| Compound | Space group | System | Functional | Result |
|---|---|---|---|---|
| NiAlF5 | C2/m | -0.8% biaxial strain in the (001) plane | r2SCAN | largest single-site spin moment (m_max) 1.799 Bohr magnetons |
| CdMg4SeTe4 | R-3m, No. 166 | - | PBEsol | average volume per atom 25.0 A^3/atom |
| TiNbO4 | I-4m2, No. 119 | - | LDA | average volume per atom 11.8 A^3/atom |
| LuYCu6 | R-3m, No. 166 | lattice fixed to that of LuYAg6 | PBEsol | density of states within about 0.2 eV of the Fermi energy 0.550 states/eV per atom |